Simulation summary

According to r2SCAN+rVV10, CeScBr5 (P21/m) has a scandium electric field gradient (V_zz) of 1.19 ×10²¹ V/m², a η of the EFG at Sc of 0.33, a magnitude of e²qQ/h at the Sc site of 6.35 MHz and a highest-frequency Sc NQR line of 1.35 MHz.

At the DFT-r2SCAN level, MgScCrS4 (Imma) shows a magnesium electric field gradient (V_zz) of 0.119 ×10²¹ V/m², a η of the EFG at Mg of 1, a magnitude of e²qQ/h at the Mg site of 0.574 MHz, a highest-frequency Mg NQR line of 0.152 MHz, a scandium electric field gradient (V_zz) of 1.14 ×10²¹ V/m² and a η of the EFG at Sc of 0.25.